First-principles data

r2SCAN meta-GGA predicts that the (10-10) surface of Y3CBi in P63/mmc (5.8 Å film) has a DOS within ~0.2 eV of EF of 0.629 states/eV per atom. GGA-PBEsol gives the (110) surface of HfTiCoIn in P4mm (8.4 Å film) a DOS within ~0.2 eV of EF of 0.952 states/eV per atom and a maximum atom-resolved spin moment of 0.000 μ_B.